DFT results

W2SeTe3 (P3m1), neutral W vacancy (next to 3 Se and 3 Te), 24-atom cell, from the pure elements
functional: PET-OMat-S (machine-learned potential)
remark: doubtful: it includes the strain energy of another functional's geometry
energy of formation: 2.54 eV

Bi1 In1 Ni3 (P6̄m2), neutral Vac_In, 30-atom supercell, elemental reference states
functional: DFT (PBE)
remark: doubtful
energy of formation: 2.54 eV

O3 Pb1 Si1 (Pm3̄m), neutral Vac_O, 40-atom supercell, elemental reference states
functional: DFT (PBE)
remark: doubtful: it includes the strain energy of another functional's geometry
energy of formation: 4.90 eV

In3AlAs4 (Pmm2), neutral Al-on-In antisite (site 1 of 2), 32-atom cell, from the pure elements
functional: vdW-DF-cx
remark: doubtful: it includes the strain energy of another functional's geometry
energy of formation: -0.49 eV

As2 Ga2 In1 Sb1 (P3m1), neutral Vac_Sb, 24-atom supercell, elemental reference states
functional: PBE+D3
energy of formation: 2.54 eV

Ge5 N8 Si1 (Pm), neutral Cuᵢ, 28-atom supercell, elemental reference states
functional: r2SCAN+D3(BJ)
remark: doubtful: it includes the strain energy of another functional's geometry
energy of formation: 3.55 eV

Mo1 S1 Te3 W1 (P3m1), neutral Vac_S, +2.4% biaxial epitaxial strain on (0001) (ordered-phase indexing), 24-atom simulation cell, elemental phases as reference
functional: DFT (PBEsol)
remark: doubtful: it includes the strain energy of another functional's geometry
energy of formation: 3.67 eV

Al2 C2 Hf1 Nb3 (P3m1), neutral Nb_Hf, 32-atom supercell, elemental reference states
functional: r2SCAN meta-GGA
energy of formation: 0.36 eV

Mo1 S2, neutral S_Mo in a sheet, 36-atom supercell at -2.4% equibiaxial in-plane strain, sulfur-rich environment
functional: PET-OMat-S (machine-learned potential)
energy of formation: 3.72 eV

Na2PdC2 (P-3m1), neutral Na interstitial, 30-atom cell, from the pure elements
functional: r2SCAN+rVV10
remark: doubtful: it includes the strain energy of another functional's geometry
energy of formation: -0.12 eV

Ni2 Pd1 Pt1 Si4 (Pm), neutral Ni_Pd, 32-atom supercell, elemental reference states
functional: DFT (PBE)
energy of formation: -0.02 eV

Cu2 Mg1 Sn1 Te4 (I4̄), neutral Vac_Cu (site 1 of 2), 32-atom supercell, elemental reference states
functional: DFT (PBE)
energy of formation: 0.50 eV

Pt2 S1 Se3 (P3m1), neutral Vac_S, 24-atom supercell, elemental reference states
functional: optB88-vdW
remark: doubtful: it includes the strain energy of another functional's geometry
energy of formation: 2.00 eV

Ca2AuAs (Immm), neutral As vacancy, under -3% of biaxial strain in the (110) plane (on the ordered crystal's own axes), 32-atom cell, from the pure elements
functional: DFT-LDA
remark: doubtful: it includes the strain energy of another functional's geometry
energy of formation: 3.04 eV

Hf1 S8 Sn2 Ti1 (P3m1), neutral S_Sn (site 2 of 2), 36-atom supercell, elemental reference states
functional: PBE+D3(BJ)
energy of formation: 2.56 eV

CdMg2O3 (I-4m2), neutral Cd interstitial, 30-atom cell, from the pure elements
functional: DFT (PBE)
energy of formation: 3.87 eV